Computed values

## OH-terminated α-cristobalite SiO<sub>2</sub>(101) with 4.9 single Si-OH groups per nm², band of the bend of OH bonded to Si (mixed with the Si-O stretch of OH bonded to Si; motion of the slab's own bonds; 2 modes per cell) at the reacting site before the step Ru(chd)(CO)3 → Ru(chd)(CO)2* + CO (chd = 1,3-cyclohexadiene), simulation cell of 1.6 nm²
DFT (PBEsol) results
remark: such values missed their lab check in r2SCAN+rVV10
intensity-weighted ⟨ν̃_harm⟩: 990 cm^-1